crystal & space group & case & theory & formation energy [eV] \\
\hline
NbMoSe$_4$ & No. 187 & neutral molybdenum-on-niobium antisite (Mo$_{Nb}$), 24-atom simulation cell, with respect to the elemental phases & rev-vdW-DF2 & 0.52 \\